Calculated properties

HISS+SOC predicts that Fr2NiCl6 (1 1 0) in Fm-3m (10.9 Å slab) has an ionization potential of 8.07 eV.